Q: What does r2SCAN+rVV10 give for HfCl4 adsorbed on a full inhibitor layer of butylphosphonic acid (bound by BuPO3H2 → PC4H10O3* + ½ H2; 5.4 per nm²), less one molecule per cell, on W (110), bare (1.48 nm² supercell) (remark: the adsorbed precursor has a lower state, perhaps behind a barrier; the reference layer relaxed to a lower form)?
A: The shortest distance from the molecule's Hf to an inhibitor's H is 3.08 Å, the height of the precursor's Hf above the undisturbed layer's top heavy atom is 1.8 Å and the net Bader charge of the adsorbed molecule is -0.16 e.

Q: What does hybrid DFT (HSE06) give for tetragonal (P42/nmc) HfO2 with Si on 6.25% of the cation sites and uncompensated vacancies on 1.56% of the O sites (stress-free, one quasi-random Hf30Si2O63 cell) (remark: not checked against measurements; the tetragonal cell is distorted, and is tetragonal only on average)?
A: The shortest edge of the pseudocubic cell is 5.033 Å, the middle edge of the pseudocubic cell is 5.054 Å and the longest edge of the pseudocubic cell is 5.193 Å.

Task: estimate the PBEsol on r2SCAN+rVV10 geometries result for an m-ZrO2 (-111) slab in vacuum (P21/c, 6 cation layers) (bare, doped with 2 N for O and 1 O vacancy per 44 Å² cell, dopants in the second cation layer) (remark: the same calculation in r2SCAN+rVV10 missed its lab check).
Answer: segregation energy from the film's middle (negative if favorable) -0.138 eV per N

Task: estimate the DFT (r2SCAN) result for interstitial H in amorphous In-Ga-Zn oxide (In:Ga:Zn = 5:1:3) (168-atom sample no. 6) (remark: a learned potential made the glass; not checked against measurements; the RPA puts such levels lower in energy).
Answer: transition level below conduction band (+1/-1, between each charge's most stable site, counting only the hydride at -1) -1.29 eV

Task: estimate the transition-state theory on PBE0-D3(BJ) result for the gas-phase reaction BiH3 → BiH + H2 (remark: not checked against measurements; the products need a change of spin).
Answer: log10 of the high-pressure rate constant in s⁻¹ (200 °C) 1.9, log10 of the high-pressure rate constant in s⁻¹ (300 °C) 4.0 and log10 of the high-pressure rate constant in s⁻¹ (400 °C) 5.4

Q: What does HSE06-D3(BJ)//r2SCAN+rVV10 give for the etch step *HfF5 + *O + HF(g) + HF(g) → *HfF5-F + *O-H + HF(g) (HF splitting its H-F bond over HfF5 and O, with a second HF as the proton's relay) on amorphous-phase HfO2, θ(F) = 6.7 nm⁻² (at a site where one Hf atom starts bonded to F at 1.89, F at 2.06, F at 2.09, F at 2.15, F at 2.16, O at 1.96 Å, 1.19 nm² cell) (remark: not checked against measurements; a better way to the gas may need less; one patch of a glass that a learned potential made; one site of one small amorphous model; the surface is metastable, as it has a lower form)?
A: The desorption energy of the gaseous product is 0.91 eV.

Q: What does PBE0-D3(BJ)/SMD//B3LYP-D4 give for the aqueous cleavage of the Si-O bond of SiF3-OH by OH⁻ (3 extra explicit H2O, [etchant] = 1 M, associative pathway) (remark: this method missed its lab check)?
A: The Gibbs energy barrier at 25 °C (largest rise from the reactants or any minimum reached first) is 65.8 kJ/mol and the log10 of the Eyring rate per bond in s⁻¹ (25 °C, 1 mol/L of etchant) is 1.3.

Task: estimate the ωB97M-V//PBE0-D3(BJ) result for the gas-phase reaction PdMe2(PMe3)2 → PdMe2(PMe3) + PMe3 (remark: not checked against measurements).
Answer: bond dissociation enthalpy at 298 K 141.6 kJ/mol, Gibbs energy of reaction at 298 K and 1 bar 82 kJ/mol, Gibbs energy of reaction at 500 K and 1 bar 41 kJ/mol and Gibbs energy of reaction at 700 K and 1 bar 1 kJ/mol

Task: estimate the r2SCAN+rVV10 result for the ligand transfer O* + CCl4 → O-CCl3* + Cl*, which hands Cl to a top Al atom (originally bonded to 3 O) on bare α-Al2O3(0001) (1.37 nm² cell) (remark: other bonds change too).
Answer: zero-point correction to the reaction energy (from the separated reactants to the product) 0.03 eV

Task: estimate the transition-state theory on ωB97M-V//r2SCAN+rVV10 result for (tert-butyl)phosphine adsorbed on silicon (100) surface, 2×1 dimer reconstruction, with one chlorine atom on each dimer atom (1.18 nm² surface unit cell, gas-phase pressure of 10 Pa) (remark: not checked against measurements).
Answer: log10 of the equilibrium fractional coverage by the intact molecule, ignoring reactions (250 °C) -9.4

Q: What does r2SCAN + T-matrix and Boltzmann transport give for a Cr-on-Si substitution in 3C-SiC [F-43m, no. 216] (charge q = 0, 2S = 2) (remark: this method missed its lab check; leaves out scattering by the defect's spin or reorientation; may not be converged in the phonon mesh)?
A: The threshold defect concentration (lowering the lattice thermal conductivity at 300 K by 10%) is 6.7e+18 cm⁻³ and the threshold defect concentration (lowering the lattice thermal conductivity at 300 K by 50%) is 1.6e+20 cm⁻³.

Task: estimate the HSE06 on r2SCAN+rVV10 geometries result for Ce-doped antipolar orthorhombic Pbca HfO2 with 12.5% of the cation sites occupied by Ce (fully relaxed Hf28Ce4O64 supercell, one special quasi-random structure) (remark: not checked against measurements).
Answer: highest filled level relative to the polar Pca21 phase's (aligned at the anions) -0.11 eV and lowest empty level relative to the polar Pca21 phase's (aligned at the anions) 0.01 eV

Q: What does r2SCAN on HSE06 geometries give for a vacancy–H defect pair (V_Si–H_i) in alpha-quartz SiO2 (charge 0, spin 1/2, about C1 symmetry, nucleus: O with 2 Si at 1.69 to 1.70 Å, part of the defect, 2.9 Å from the atom with the most spin)?
A: The quadrupole coupling eQVzz/h of ¹⁷O is -7.67 MHz and the net spin on the atom (in its Voronoi cell) is 0.000 electrons.

Q: What does transition-state theory on HSE06-D3(BJ)//r2SCAN+rVV10 give for the reaction GeH4(g) → GeH3* + H* (dissociative adsorption) at two bonded surface atoms (bare Ge and bare Ge) on otherwise hydrogen-covered silicon (110) surface (1.25 nm² surface cell) (remark: r2SCAN+rVV10 missed its lab check on barriers)?
A: The log10 of the rate constant of crossing the barrier in s⁻¹ (from the adsorbed state, 800 °C) is 8.5 and the log10 of the rate constant of crossing the barrier in s⁻¹ (from the adsorbed state, 1000 °C) is 9.1.

Task: estimate the RPBE result for the Σ25 (534)[11-2] symmetric tilt grain boundary in CsCl-type RhAl (remark: not checked against measurements).
Answer: work of separation 2.56 J/m²

Task: estimate the r2SCAN-D4//ωB97X-D3(BJ) result for the gas-phase dissociative electron attachment e⁻ + MoHF3 → MoF3⁻ + H (remark: not checked against measurements; a ground state's spin is unsure).
Answer: thermochemical threshold energy at 0 K 1.36 eV

Task: estimate the ωB97M-V//PBE0-D3(BJ) result for the gas-phase reaction Hf(NMe2)4 + H2O → Hf(NMe2)3(OH) + HNMe2 (remark: not checked against measurements; the reactants first form a complex; the barrier from the reactants' complex may be much higher).
Answer: activation enthalpy at 298 K (one step, from separated reactants) -26.7 kJ/mol, Gibbs energy of activation at 298 K and 1 bar (one step, from separated reactants) 22 kJ/mol, Gibbs energy of activation at 500 K and 1 bar (one step, from separated reactants) 55 kJ/mol and Gibbs energy of activation at 700 K and 1 bar (one step, from separated reactants) 87 kJ/mol

Q: What does ωB97X-D3(BJ) give for gaseous MoF2(OH) (name: difluoro(hydroxo)molybdenum)?
A: The Mo-F distance (center to ligand) is 1.869 Å, the Mo-O distance is 1.874 Å, the F-Mo-F angle is 122 degrees and the F-Mo-O angle is 119 degrees.

Q: What does HSE06 on r2SCAN geometries give for an O atom (bonded to 2 In and 1 Zn; 3.25 Å from the defect) at interstitial H (charge -1; as a hydroxyl; nearest metals Zn at 2.4 Å, Zn at 2.4 Å, Ga at 2.5 Å, Zn at 2.6 Å and Ga at 2.8 Å) in amorphous phase of In-Ga-Zn-O with 4:2:3 cation stoichiometry (remark: such values missed their lab check; a learned potential made the glass; it may ionize in a larger cell; metals trap two of the electrons, and in HSE06 such forms are almost never as stable as charge +1)?
A: The quadrupole coupling C_Q of ¹⁷O is 4.13 MHz.

Q: What does r2SCAN+rVV10//rev-vdW-DF2 give for CH3O adsorbed on Ru(0001) precovered with 1.9 (EtCp) per nm² (1.59 nm² cell) (remark: the same calculation in rev-vdW-DF2 missed its lab check on clean surfaces; the clean surface's cell may differ in width)?
A: The change in adsorption energy from the clean surface (positive if weaker) is 0.18 eV.

Q: What does HSE06 on r2SCAN geometries give for an O atom (bonded to 2 Ga and 1 Zn; 2.75 Å from the defect) at an O vacancy holding two H (charge +2; as one H on metal and a hydroxyl; the missing O was bonded to 3 Ga; nearest metals Ga at 1.6 Å, Ga at 2.0 Å, Ga at 2.3 Å, Zn at 3.1 Å and Ga at 3.2 Å) in amorphous Ga-Zn oxide (Ga:Zn = 2:1) (remark: such values missed their lab check; a learned potential made the glass)?
A: The quadrupole coupling C_Q of ¹⁷O is 4.57 MHz.

Q: What does rev-vdW-DF2 give for CCC* + C* formation from the star isomer of C4* on the Al-terminated (110) surface of Al3Ta (star-C4: three bare carbon atoms around a fourth)?
A: The C-C distance in the transition state (breaking bond) is 2.07 Å, the magnitude of the transition state's imaginary frequency (rigid slab) is 467 cm-1 and the zero-point correction to the forward barrier is -0.06 eV.

Q: What does transition-state theory on rev-vdW-DF2//r2SCAN+rVV10 give for SiH4 adsorbed on germanium (100) surface, 2×1 dimer reconstruction, with one hydrogen atom on each dimer atom (1.28 nm² surface unit cell, gas-phase pressure of 10 Pa) (remark: not checked against measurements)?
A: The log10 of the equilibrium fractional coverage by the intact molecule, ignoring reactions (250 °C) is -8.4.

Q: What does a collision-limit estimate on ωB97M(2)//PBE0-D3(BJ) give for the gas-phase reaction ZrHCl3 → ZrHCl2 + Cl (remark: not checked against measurements)?
A: The log10 of an upper bound on the high-pressure rate constant in s⁻¹ (200 °C) is -37.1, the log10 of an upper bound on the high-pressure rate constant in s⁻¹ (300 °C) is -27.6 and the log10 of an upper bound on the high-pressure rate constant in s⁻¹ (400 °C) is -21.0.

Task: estimate the RPBE on rescaled r2SCAN geometries result for a free-standing [110] NW (diameter 0.98 nm) of RuAl intermetallic [Pm-3m, no. 221] (periodic Al12Ru12 cell of 24 atoms, current parallel to the wire, at 300 K) (remark: not checked against measurements).
Answer: ballistic conductance (Fermi level shifted by -0.2 eV) 7.68 G₀, ballistic conductance (Fermi level shifted by -0.1 eV) 7.76 G₀, ballistic conductance (Fermi level shifted by +0.1 eV) 7.50 G₀ and ballistic conductance (Fermi level shifted by +0.2 eV) 8.69 G₀

Task: estimate the HSE06 ΔSCF on r2SCAN+rVV10 geometries result for an O atom (bonded to H and C, and to Al of the surface) of intact adsorbed acetylacetone (enol) on clean AlN(10-10) slab (areal coverage of 1.08 per square nanometer) (remark: its lab check passed, but had no case like this; at best metastable, as a reacted form is lower).
Answer: core-level O 1s binding energy (from the vacuum level of the adsorbate-free surface, calibrated to one measured line) 538.88 eV

Q: What does DD-r2SCAN give for a substitutional Ag dopant in diamond (C) (lowest-energy configuration for each charge state) (remark: the spin is unsure)?
A: The relaxation volume (charge -1, Fermi level at the valence band top) is 14.3 Å³, the relaxation volume (charge -1, Fermi level at the conduction band bottom) is 13.5 Å³, the slope of the formation energy with tensile biaxial strain in the (001) plane (charge -1, Fermi level at the valence band top) is -750 meV/%, the slope of the formation energy with tensile strain under uniaxial stress along [110] (charge -1, Fermi level at the valence band top, minimum over orientations) is -419 meV/% and the slope of the formation energy with tensile strain under uniaxial stress along [110] (charge -1, Fermi level at the valence band top, maximum over orientations) is -324 meV/%.

Task: estimate the ωB97M-V//ωB97X-D3(BJ) result for the gas-phase dissociative ionization e⁻ + WCl4(OH) → WCl3(OH)⁺ + Cl + 2 e⁻ (remark: not checked against measurements).
Answer: thermochemical threshold energy at 0 K 10.87 eV

Task: estimate the ωB97M-V//PBE0-D3(BJ) result for the gas-phase reaction WOCl4 + SiH4 → W(O)HCl3 + SiH3Cl (remark: not checked against measurements).
Answer: reaction enthalpy at 298 K -15.8 kJ/mol, Gibbs energy of reaction at 298 K and 1 bar -25 kJ/mol, Gibbs energy of reaction at 500 K and 1 bar -32 kJ/mol and Gibbs energy of reaction at 700 K and 1 bar -39 kJ/mol

Task: estimate the r2SCAN+rVV10 result for WF6 adsorption on clean P6_3mc ZnO(10-10) (molecular adsorption, coverage 0.75 nm⁻²) (remark: not checked against measurements; a bond of the surface opens).
Answer: adsorption energy (negative if bound) -2.15 eV

Q: What does LAK + Landauer transport give for S on the Ni site at the Σ3 (111)[1-10] symmetric tilt grain boundary of CsCl-type NiAl (3.52 at/nm² of solute) (remark: the same calculation in r2SCAN missed its lab check on pure metals' clean boundaries; the solute changed the boundary's structure; may not be converged)?
A: The specific resistance added to the clean boundary's is 0.779 fΩ m², the specific resistance is 1.50 fΩ m², the mean electron reflection probability is 61.7 % and the Landauer conductance per area is 0.4126 ×10¹⁵ S/m².

Q: What does HSE06-D3//r2SCAN+rVV10 give for O3 adsorbed on a clean amorphous InGaZnO4 surface (molecular adsorption, coverage 0.86 nm⁻²) (remark: not checked against measurements; the gap nearly closes, so it's sensitive to the cell and method; one small patch, and a learned potential made the glass)?
A: The adsorption energy (negative if bound) is -0.23 eV.